Simulation summary

| compound | symmetry | case | theory | remark | result |
|---|---|---|---|---|---|
| ferroelectric orthorhombic hafnium oxide | - | Ca at the Hf position | DFT (r2SCAN) | - | number of unpaired electrons (q = 0) 0.0; number of unpaired electrons (q = -1) 1; number of unpaired electrons (q = -2) 0.0 |
| gas-phase ion-pair formation e⁻ + SnEtCl → SnEt⁺ + Cl⁻ + e⁻ | - | - | ωB97M-V//ωB97X-D3(BJ) | not checked against measurements | thermodynamic threshold energy at 0 K 7.07 eV |
| formation of the neutral aqueous complex [InCl₃(H₂O)₃] from [InCl₂(H₂O)₄]⁺ and Cl⁻ with release of H₂O | - | - | r2SCAN-D4/SMD//B3LYP-D4 with 12 explicit outer waters | the same calculation in ωB97M-V/SMD missed its lab check; the method's mean absolute error on like measurements is 1.9 log units | log₁₀ K_bind (25 °C) -4.7 |
| cubic Y2O3 | Ia-3 | As on O's site, with the pure elements as reservoirs | hybrid DFT (HSE06) | an unsure finite-size correction; not checked against measurements | E_f(q = +5, EF = E_VBM) -3.90 eV |
| the gas-phase reaction Sr(NEtMe)2 → Sr(NEtMe) + NEtMe | - | - | a collision-limit estimate on CCSD(T)//PBE0-D3(BJ) | not checked against measurements | log10(k∞,max/s⁻¹) at 200 °C -9.2; log10(k∞,max/s⁻¹) at 300 °C -4.1; log10(k∞,max/s⁻¹) at 400 °C -0.5 |
| SiH2Cl adsorbed on Ni/Si-terminated NiSi(111) precovered with 2.6 Si per nm² | - | 1.16 nm² cell | r2SCAN+rVV10//rev-vdW-DF2 | the same calculation in rev-vdW-DF2 missed its lab check on clean surfaces | formation energy referenced to gas-phase SiH₄, HCl and H₂ -1.56 eV; adsorption energy difference from the bare surface (positive if weaker) 0.32 eV |
| clean (110) facet of W | - | WCl5 adsorbed on a full inhibitor layer of (dimethylamino)trimethylsilane (bound by SiMe3(NMe2) → SiC5H14N* + ½ H2; 2.0 per nm²), less one molecule per cell,, lateral cell area: 1.48 nm² | transition-state theory on r2SCAN+rVV10 | not checked against measurements; with estimated vibrations | Ea(molecular desorption, 400 °C) in the Arrhenius rate law 6.57 eV; log10(A_des / s⁻¹) for molecular desorption at 400 °C 17.6; log10[k_des,mol (s⁻¹)] at 250 °C -45.8; log10[k_des,mol (s⁻¹)] at 400 °C -31.6; log10[k_des,mol (s⁻¹)] at 550 °C -22.7 |
| a free-standing (101) film of 8 cation layers cut from polar orthorhombic (Pca21) Hf0.5Zr0.5O2 | - | polar axis c, Hf and Zr in alternate planes, in-plane lattice relaxed, with areas as cut, bare, faces named by its polarization as cut | r2SCAN+rVV10 | not checked against measurements; the film left that phase as it relaxed, and what it became depends on the search | average bond length in cation layer 7 from the positive polar surface 2.130 angstrom; average bond length in cation layer 8 from the positive polar surface 2.069 angstrom |
| gas-phase dissociative ionization e⁻ + ZnCl(OMe) → ZnCl + OCH3⁺ (rearranged) + 2 e⁻ | - | - | CCSD(T)//ωB97X-D3(BJ) | not checked against measurements | thermodynamic threshold energy at 0 K 10.82 eV |
| an O vacancy near the interface of amorphous HfO2 on amorphous InGaZnO4 | - | 0.9 Å into the amorphous InGaZnO4 from interface 2, at a site bonded to 2 Ga + 1 Hf | hybrid DFT (HSE06) | one site in one model; one charge is only metastable; the glass itself may hold the carrier; a nearby site is lower; a lower state of another sort isn't counted; a lower structure may be missing; this method missed its lab check | (+2/0) charge transition level above the a-InGaZnO₄ VBM 3.55 eV; (+2/0) charge transition level below the CBM of amorphous InGaZnO₄ -0.92 eV; (+2/0) charge transition level above the a-HfO₂ VBM 3.01 eV; (+2/0) charge transition level below the CBM of amorphous HfO₂ 2.54 eV |
| a regular Zn-O bond near the interface of amorphous SiO2 on amorphous InGaZnO4 | - | 0.6 Å into the amorphous SiO2 from interface 1, total charge 0, reaction: Zn-O + HCl → Zn-Cl + H-O | HISS + transition-state theory with a kT/h prefactor | one path at one site in one model; not checked against measurements | log₁₀ of the forward reaction rate (s⁻¹) including zero-point energy at 125 °C -20.7; log₁₀ of the forward reaction rate (s⁻¹) including zero-point energy at 400 °C -6.7; zero-point-corrected log10 of the reverse reaction rate in s⁻¹ at 125 °C 7.8; zero-point-corrected log10 of the reverse reaction rate in s⁻¹ at 400 °C 10.1 |
| pseudomorphic W/Ir(111) | - | film thickness 1 ML | r2SCAN+rVV10 | - | Φ 5.67 eV; shortest distance between the first layer and substrate Ir atoms 2.66 angstrom; first-layer Bader charge per atom 0.37 e; absolute Hirshfeld spin moment per atom of the top layer 0.00 μB; Ed − EF of the surface layer 0.03 eV |
| CHOH* on Si-terminated Mo₅Si₃(110) | - | - | r2SCAN+rVV10//rev-vdW-DF2 | the same calculation in rev-vdW-DF2 missed its lab check | formation energy referenced to gas-phase CH₄, H₂O and H₂ 1.55 eV |
| wurtzite GaN:Be (6.25% of cation sites) with compensating N vacancies (2.08% of N sites) | - | zero external stress, single Ga₄₅Be₃N₄₇ SQS cell, concerted ferroelectric switching via layered hexagonal geometry | r2SCAN+rVV10 | - | saddle-point volume per cation site 21.84 Å^3; c/a at the transition state 1.421; computed energy gap (at the transition state) 0.87 eV |
| the gas-phase dissociative ionization e⁻ + C5F10O → i-C3F7 + CF3CO⁺ + 2 e⁻ | - | parent molecule: perfluoro(3-methyl-2-butanone) | r2SCAN-D4//ωB97X-D3(BJ) | - | thermodynamic threshold energy at 0 K 11.76 eV |
| NiAl (nickel monoaluminide) | Pm3̄m | step along [1-10] on the (110) surface, stepped (2 2 1̄) surface, 5.7 Å terraces separated by unreconstructed monolayer-high steps, edge termination favored by PBEsol at the middle of the chemical potential range, least coordinated site Al with 7 neighbors, 0.5 Al atoms per period above the bulk-plus-terrace count, evaluated for the Al atom having 10 neighbors in a 2.98 Å radius | DFT (PBEsol) | - | displacement u⊥ from the bulk lattice site (normal to the vicinal plane, positive outwards) 0.12 angstrom; average relative bond-length change Δd/d_bulk 1.0 % |
| free pair of neutral aluminum and scandium atoms | - | head-on approach along the lowest potential curve found, at the stated c.m. energy | scalar-relativistic MP2 | not checked against measurements | classical turning point at 1000 eV 0.4264 angstrom; classical turning point at 3000 eV 0.2689 angstrom |
| wurtzite-structure Al₀.₆₇Sc₀.₃₃N with 8.33% of its cation sites occupied by Ga | - | (0001) film, -2% epitaxial strain, one Al₂₈Sc₁₆Ga₄N₄₈ SQS supercell, single-domain state | DFT (r2SCAN) | the same calculation in r2SCAN+rVV10 missed its lab check | d33,f along the film normal 6.14 pm/V |
| gas-phase dissociative electron attachment e⁻ + BEt → B + C2H5⁻ | - | - | PBE0-D3(BJ)//ωB97X-D3(BJ) | not checked against measurements | thermodynamic threshold energy at 0 K 4.07 eV |
| SiI2N(C(CH3)(NCH3))(CH3) adsorbed on Sc/Si-terminated ScSi(010) (axes c < a < b) | - | - | rev-vdW-DF2 | the program warned about an electronic state; some starts fell apart, so it may be short-lived | shortest C–Sc bond length between adsorbate and surface 2.25 angstrom; shortest H–Sc bond length between adsorbate and surface 2.29 angstrom; shortest N–Sc bond length between adsorbate and surface 2.15 angstrom; shortest I–Sc bond length between adsorbate and surface 2.93 angstrom; max. C-N bond length (adsorbate) 1.51 angstrom; d_C–C of the adsorbed species 1.50 angstrom |
| Al at the Σ3 (112)[1-10] symmetric tilt grain boundary in bcc Mo | - | one solute atom per 0.73 nm² | DFT (PBEsol) | the same calculation in r2SCAN missed its lab check | minimum segregation energy over all sites, relative to a substitutional site in bulk Mo (negative if bound) 0.01 eV |
| gaseous Rh(allyl)(CO)3 | - | name: (allyl)tricarbonylrhodium | ωB97M-V//ωB97X-D3(BJ) | - | Rh 4d AO contribution to the ionized MO (vertical ionization) 55 %; C 2p AO contribution to the ionized MO (vertical ionization) 20 %; C 2s AO contribution to the ionized MO (vertical ionization) 12 %; O 2p AO contribution to the ionized MO (vertical ionization) 6 %; fraction of the orbital vacated by vertical ionization not spanned by the occupied free-atom shells 4 %; RMS radius of the vertically ionized orbital 1.6 angstrom |
| ZrBr₂ + O⁺ + 2e⁻ channel in the electron ionization of gas-phase ZrOBr₂ | - | - | ωB97M-V//ωB97X-D3(BJ) | not checked against measurements | thermodynamic threshold energy at 0 K 21.35 eV |
| a shorted capacitor of tetragonal (P4mm) BaTiO3 (001) between Ru-ended RuAl(001) electrodes | - | 17 cation planes thick, ending in TiO2, CsCl-type RuAl strained to fit the film, abrupt single-domain model | PBEsol on r2SCAN+rVV10 geometries | the same calculation in HSE06 missed its lab check; the electrode is strained by up to 5.9%; carriers spilled into the film in r2SCAN+rVV10, so barriers and fields reflect a pinned band edge, not the interface | electron injection barrier at the electrode from which the polarization points away 0.45 eV; n-type SBH (polarization into the interface) -0.17 eV; p-type Schottky barrier with polarisation pointing away from the interface 1.36 eV; hole barrier height for polarization directed toward the interface 1.98 eV |